First-principles data

Compound	Symmetry	Case	Theory	Theoretical maximum gap around the Fermi energy [eV]	Theoretical energy gap between occupied and unoccupied states [eV]	experiment
ordered LiBa0.5Ca0.5P	P-3m1, trigonal	Sr_{Ba}, substitution level 1/4	M06	2.205	2.205	-
AgAlTe2	I-42d, tetragonal	Au_{Al}, substitution level 1/10	PBEsol	0.879	0.000	undoped AgAlTe2 (I-42d): band gap = 2.27 eV